At the PBEsol level, C$_3$NV$_2$Zr$_2$ (space group R$\bar{3}$m) shows a heat of formation of -0.77 eV per atom.
At the LDA level, GePd$_2$Pt$_2$Si (space group Cm) (remark: doubtful: it includes the strain energy of another functional's geometry) shows a heat of formation of -0.57 eV per atom.